Calculated properties

crystal  space group  functional  result
WSi$_{2}$O$_{6}$  No. 15  r²SCAN+U and HSE06  ion-clamped dielectric constant 3.25; ionic dielectric constant 4.48; refractive index n 1.80; refractive index anisotropy (Δn) 0.006; reflectivity below the band gap 0.082; electronic polarizability 11.4 Å³ per formula unit
WYSr$_{2}$O$_{6}$  No. 12  hybrid DFT (HSE06)  ion-clamped dielectric constant 4.24; refractive index n 2.06; refractive index anisotropy (Δn) 0.059; reflectivity below the band gap 0.120; electronic polarizability 17.4 Å³ per formula unit
MnH2P2O7  C2/c  r²SCAN+U and HSE06  ion-clamped dielectric constant 2.56; ionic dielectric constant 4.25; refractive index n 1.60; refractive index anisotropy (Δn) 0.076; reflectivity below the band gap 0.053; electronic polarizability 10.6 Å³ per formula unit
AgCuIn2S4  I-42m  DFT (r2SCAN)  ion-clamped dielectric constant 8.42; ionic dielectric constant 3.19; refractive index n 2.90; refractive index anisotropy (Δn) 0.001; reflectivity below the band gap 0.238; electronic polarizability 31.0 Å³ per formula unit
Cs$_{6}$OCl$_{4}$  No. 167  hybrid DFT (HSE06)  ion-clamped dielectric constant 2.62; refractive index n 1.62; refractive index anisotropy (Δn) 0.001; reflectivity below the band gap 0.056; electronic polarizability 34.4 Å³ per formula unit
DyCo(CN)$_{6}$·4H$_{2}$O  No. 63  hybrid DFT (HSE06)  ion-clamped dielectric constant 2.60; refractive index n 1.61; refractive index anisotropy (Δn) 0.013; reflectivity below the band gap 0.055; electronic polarizability 25.1 Å³ per formula unit
MgAu$_{2}$S$_{4}$O$_{16}$  No. 43  hybrid DFT (HSE06)  ion-clamped dielectric constant 2.99; refractive index n 1.73; refractive index anisotropy (Δn) 0.331; reflectivity below the band gap 0.071; electronic polarizability 30.0 Å³ per formula unit
CrSbSe$_{3}$  No. 62  r²SCAN+rVV10 and PBEsol+U  ion-clamped dielectric constant 16.2; ionic dielectric constant 18.1; refractive index n 4.03; refractive index anisotropy (Δn) 0.250; reflectivity below the band gap 0.363; electronic polarizability 23.4 Å³ per formula unit